Calculated properties

With DFT-r2SCAN, we obtain for LiBiF6 [R-3] a minimum Bi–F interatomic distance of 2.00 Å and a minimum Li–F interatomic distance of 2.01 Å.
With DFT-r2SCAN, we obtain for B₆Ba₇NbO₁₈ [R-3, #148] a minimum B–O interatomic distance of 1.37 Å, a minimum Nb–O interatomic distance of 2.07 Å and a minimum Ba–O interatomic distance of 2.62 Å.
With r2SCAN+rVV10, we obtain for GeHgSe [P2₁/m, #11] a minimum Ge–Se interatomic distance of 2.61 Å and a minimum Hg–Ge interatomic distance of 2.89 Å.
Calculations on Ti6CO2 [P-31m] with DFT-r2SCAN yield a minimum Ti–C interatomic distance of 2.09 Å and a minimum Ti–O interatomic distance of 2.11 Å.
Calculations on AgBa₂O₆Te [I4/m, #87] with DFT-r2SCAN yield a minimum Te–O interatomic distance of 1.92 Å, a minimum Ag–O interatomic distance of 2.17 Å and a minimum Ba–O interatomic distance of 2.80 Å.
With r2SCAN+rVV10, we obtain for CsGdTe₄ [P4/nbm, #125] a distance between nearest tellurium atoms of 2.80 Å, a minimum Gd–Te interatomic distance of 3.22 Å and a minimum Cs–Te interatomic distance of 3.90 Å.
Calculations on Ba2Ag2ZnO2Se2 [Cmce] with DFT-r2SCAN yield a minimum Zn–O interatomic distance of 1.85 Å, a minimum Ag–Se interatomic distance of 2.76 Å and a minimum Ba–O interatomic distance of 2.78 Å.
Calculations on La₂O₅Sr₂ [Cmce, #64] with DFT-r2SCAN yield a minimum La–O interatomic distance of 2.35 Å and a minimum Sr–O interatomic distance of 2.51 Å.